DFT results

- Ni3GeSi2 [P2_1/m, No. 11]: PBEsol shortest distance from Ge to its first shell of neighbours 2.345 Å, longest distance from Ge to its first shell of neighbours 2.714 Å
- Cr3GaO [Pm-3m]: PBEsol (remark: without LO-TO splitting) highest zone-center phonon frequency 509 cm⁻¹
- BaC2 (barium acetylide) [P6/mmm, No. 191]: PW91 density of states within about 0.2 eV of the Fermi level 0.269 states/eV per atom, mean Fermi velocity 7.796 10⁵ m/s
- Sn4SiGe3 [Pm, No. 6]: PET-OMat-S (machine-learned potential) formation energy 0.10 eV per atom